Simulation summary

[rVV10] MgMn₂O₈ [P-3m1], two-dimensional crystal, 1 layer: directionally averaged hole effective mass (harmonic mean) = 2.042 m₀
[DFT (LDA)] HfCoSi(001) surface [Pnma], 10.5 Å film (remark: doubtful: it includes the strain energy of another functional's geometry): surface energy σ = 3.02 J/m²
[DFT-r2SCAN] Zn₃S₂Te [R3m], Zn-site Mg (MgZn) (next to 3 S and 1 Te), 1 in 12: a-axis length = 4.005 Å, cell length c = 29.44 Å, ⟨dNN⟩ (dopant site, 4-fold coordination) = 2.543 Å, change in cell volume per atom = 1.232 %
[DFT-HSE06] cubic AlN [F-43m], Al-site Sb (SbAl), 1 in 27 (remark: doubtful: it includes the strain energy of another functional's geometry): substitution energy = 8.10 eV
[DFT-PBEsol] NbPd₂(110) surface [I4/mmm], 7.1 Å film: density of states within about 0.2 eV of the Fermi energy = 0.796 states/eV per atom
[r2SCAN+D3(BJ)-ATM] Ba₃In₂O₄S₂ [I4/mmm]: atomic volume = 19.9 A^3/atom
[DFT-PBEsol] TlZnCl₃ [C2/m]: calculated smallest valence-to-conduction band gap at the same k-point = 3.886 eV
[SG4] LaNi₂Al₅(010) surface [Immm], 14.0 Å film: density of states within about 0.2 eV of the Fermi energy = 0.434 states/eV per atom
[BEEF-vdW] RuCo₅Ni₄ [Pm] (remark: doubtful: it includes the strain energy of another functional's geometry): enthalpy of formation = 0.05 eV/atom
[PET-OMAD-S (machine-learned potential)] ordered Pb₂GeTe₀.₅Se₂.₅ [C2/m]: K0 = 50 GPa
[DFT-HSE06] La₆RhZn₂ [P-62m], neutral interstitial O atom (Oᵢ), 27-atom cell, from the pure elements (remark: doubtful: it includes the strain energy of another functional's geometry): energy of formation = -5.02 eV
[DFT (LDA)] Mg₃Nb₆O₁₁ [P-3m1]: calculated E_gap (HOMO-LUMO) = 0.117 eV
[DFT-PBEsol] Ta2Pd3 [I4/mmm], V substituting for Ta, 1 in 10: substitution energy = 0.23 eV
[DFT-PBEsol] β-HfMo2O8 [C2/c], V substituting for Mo, 1 in 8: total spin moment per cell = 1 Bohr magnetons, maximum spin magnetic moment on a single atom = 0.448 Bohr magnetons
[M08-HX] SrRu₂O₆ [P-31m], Ru-site Ir (IrRu), 1 in 6: total spin moment per cell = 1 Bohr magnetons, maximum spin magnetic moment on a single atom = 2.365 Bohr magnetons
[r2SCAN+SOC] ordered Ba₀.₅Sr₀.₅PdGa [P-3m1]: density of states within about 0.4 eV of the Fermi energy = 0.698 states/eV per atom
[r2SCAN+SOC] Zr₄AlAs [P4/mcc]: density of states within about 0.4 eV of the Fermi energy = 0.613 states/eV per atom
[DFT-r2SCAN] Sc₆Al₂O [Fm-3m]: a-axis length = 8.828 Å, theoretical density = 3.279 g/cc, average nearest-neighbor distance = 2.395 Å, closest atom–atom distance = 2.187 Å
[DFT-r2SCAN] BaIn4Ga3 [P4/mmm]: density of states within about 0.4 eV of the Fermi energy = 0.308 states/eV per atom
[r2SCAN0] Sb₂AsS₂ [C2/m]: calculated maximum bandgap in the neighbourhood of the Fermi energy = 1.410 eV, calculated E_gap (HOMO-LUMO) = 1.410 eV
[r2SCAN+rVV10] AlAsO4 [Cmmm], F substituting for O (next to 2 Al and 1 As), 1 in 32: substitution energy = 0.60 eV
[optB88-vdW] WMo₆(101) surface [I4/mmm], 9.3 Å film: density of states within about 0.2 eV of the Fermi energy = 0.747 states/eV per atom
[PET-OMat-S (machine-learned potential)] Hf2PdSi2 [C2/m], (100) surface, 17.9 Å film: surface energy σ = 1.87 J/m²
[DFT-r2SCAN] KBiSTe [R3m]: a-axis length = 4.339 Å, cell length c = 23.53 Å